DFT results

According to HSE06 hybrid DFT, Ru2GeSb [Pmc21] has a density of states within about 0.2 eV of the Fermi energy of 0.187 states/eV per atom. According to GGA-PBEsol, ZnCuCa4 [P4/mmm, #123] has an electrical resistivity at 300 K of 19.7 μΩ·cm. According to r2SCAN meta-GGA, Ca2SrO3 [P-3m1, #164] (at 2 GPa) has a lowest optical-branch frequency at the BZ center (negative for an imaginary mode) of 125.5 cm⁻¹, a lattice thermal conductivity at 300 K, averaged over x, y and z of 11.57 W/mK, a phonon thermal conductivity κph in the plane normal to c at 300 K of 12.38 W/mK, a c-axis phonon thermal conductivity κph at T = 300 K of 9.963 W/mK and an average κL at 300 K (isotopically pure) of 11.71 W/mK. According to GGA-PBEsol, eta-Ti3N2 [R-3m, #166] has a basal-plane ρλ of 24.25 10⁻¹⁶ Ω m², a ρλ figure of merit for c-axis transport of 18.78 10⁻¹⁶ Ω m², a Poisson's ratio (Voigt–Reuss–Hill average) of 0.300, an isotropic aggregate VP of 8.154 km/s, an aggregate shear-wave velocity VS of 4.355 km/s and a θD from the mean sound velocity of 652.5 K. According to r2SCAN meta-GGA, In2H2I3Br [Fmm2] has a calculated electronic band gap of 1.43 eV. At the HSE06 hybrid DFT level, ZnHg2CdS4 [Cm, #8] (-1.5% uniaxial strain along [100], other dimensions held) (remark: without LO-TO splitting) shows a highest optical phonon frequency at Γ of 319 cm⁻¹. At the MACE-MPA-0 (machine-learned potential) level, CuRuHfSi2 [I-4m2, #119] shows a volume of 14.8 Å³/atom. At the PET-MAD-S 1.6 (machine-learned potential) level, stannite-type SnCdCu2S4 (at 1.5 GPa) shows a lowest optical-branch frequency at the BZ center (negative for an imaginary mode) of 59.43 cm⁻¹. According to PBEsol+SOC, LiMgPdSn-type CoFeVSi has a density of states within about 0.2 eV of the Fermi energy of 0.559 states/eV per atom, a largest atomic spin magnetic moment of 1.034 Bohr magnetons and a maximum absolute site-resolved orbital moment m_orb of 0.024 Bohr magnetons. According to GGA-PBEsol, InCuGeS4 [I-4, #82] (remark: without LO-TO splitting) has a highest optical phonon frequency at Γ of 375 cm⁻¹. According to PET-OMAD-S (machine-learned potential), ScNi [Pm-3m, #221] has a bulk modulus B0 of 111 GPa. According to r2SCAN meta-GGA, SrNbOsGa [F-43m] has a volume of 18.3 Å³/atom. At the HISS level, Zn3MgO2S2 [Pmm2, #25] shows a volume of 13.4 Å³/atom. At the r2SCANh level, MnSrCs2Br6 [P-3m1, #164] shows a largest atomic spin magnetic moment of 4.561 Bohr magnetons. According to GGA-PBEsol, CuPtRhTa [F-43m, #216] has a formation energy from the elements of -0.40 eV/atom. At the r2SCAN meta-GGA level, PbLi2Se3 [Imm2, #44] shows a lowest optical-branch frequency at the BZ center (negative for an imaginary mode) of 44.53 cm⁻¹. At the SevenNet-l3i5 (machine-learned potential) level, GaNi2Hf2Sb [I-42d, #122] shows a VRH shear modulus G of 39.07 GPa, a Young's modulus E in the Hill approximation of 107.1 GPa, an elastic stiffness constant C11 of 208.0 GPa, an elastic stiffness constant C12 of 99.74 GPa, an elastic stiffness constant C13 of 102.4 GPa and an elastic stiffness constant C33 of 211.6 GPa. At the PBEsol+SOC level, ZrCoF6 [R-3, #148] shows a net spin moment of 0.37 Bohr magnetons per atom. According to LAK, Al4NiY3 [Im-3m, #229] has a density of states within about 0.4 eV of the Fermi energy of 0.727 states/eV per atom. According to HSE06 hybrid DFT, FePd [I41/amd] (+0.5% biaxial strain in the (001) plane) has a calculated electronic band gap of 0.00 eV. According to PET-OMat-S (machine-learned potential), Sc2In3N5 [Imm2] has a bulk modulus B0 of 126 GPa. At the r2SCAN+D3(BJ) level, Ga2Ge2O7 [C2/m] shows a calculated electronic band gap of 3.38 eV. At the r2SCAN meta-GGA level, Sc3GeSe2 [Immm, #71] (-1.5% uniaxial strain along [100]) shows a volume of 20.5 Å³/atom. At the r2SCAN meta-GGA level, InZn3ScO6 [R3m, #160] (at 4 GPa) (remark: without LO-TO splitting) shows a highest optical phonon frequency at Γ of 701 cm⁻¹.